DFT results

DFT-HSE06 run on m-hafnia, indium substitutional on hafnium adjacent to a sulfur substitutional on oxygen (In_{Hf}–S_{O}) (remark: a level of In_Hf–S_O may be missing; shallow levels aren't counted) finished: most negative stable charge state = -1 e